Calculated properties

Bi2Se2ICl in P3m1
functional: r2SCAN shifted to the HSE06 gap + spin-orbit coupling
calculated excess of the optical onset over the energy gap: 0.05 eV
lowest photon energy with direct absorption coefficient α$_{dir}$ ≥ 10 μm⁻¹: 1.74 eV
α$_{dir}$(589 nm): 14 per μm
ideal solar cell efficiency for a 0.5 μm thick absorber with direct absorption only: 26.7 %